{"formula": "the reaction Ru(acac)2* → Ru(CH3C(O)CHC(CH2)O)(acac)* + H* on Ru(10-11)", "case": "acac: acetylacetonate", "xc": "optB88-vdW//rev-vdW-DF2", "remark": "the same calculation in rev-vdW-DF2 missed its lab check", "reaction barrier measured from the adsorbed reactant [eV]": 0.16}
{"formula": "reaction Co(iPr-dad)* → Co* + iPr-dad* on Al/Co-terminated CoAl(110)", "case": "iPr-dad: 1,4-diisopropyl-1,4-diazabutadiene", "xc": "optB88-vdW//rev-vdW-DF2", "remark": "the same calculation in rev-vdW-DF2 missed its lab check; the program warned about an electronic state; DFT didn't follow the whole path", "reaction barrier measured from the adsorbed reactant [eV]": 0.84}
{"formula": "the reaction CNH2* → NH2* + C* on Si-terminated HfSi(210) (axes b < c < a)", "xc": "optB88-vdW//rev-vdW-DF2", "remark": "the same calculation in rev-vdW-DF2 missed its lab check", "reaction barrier measured from the adsorbed reactant [eV]": 1.43}
{"formula": "the reaction RhO* → Rh* + O* on Rh(111)", "xc": "rev-vdW-DF2", "remark": "this method missed its lab check", "reaction barrier measured from the adsorbed reactant [eV]": 0.13}